First-principles data

amorphous Zn2SiO4, reaction Zn-O + NH3 → Zn-NH2 + H-O of one molecule with one Zn-O bond, at one 2.07 Å bond picked as typical, with the attacked Zn bonded to 4 O, and the leaving O to 1 Si and 3 Zn at angles of 98°, 113° and 121° to the bond, in the product by r2SCAN+rVV10 (remark: a learned potential made the glass; other bonds change too) => d(Zn–O) between the attacked and leaving atoms 3.57 Å, r(Zn_attacked–N_molecule) 2.17 Å, interatomic distance between the reacting molecule's N and the migrating H 2.52 Å, distance between the leaving O and the transferred H 1.01 Å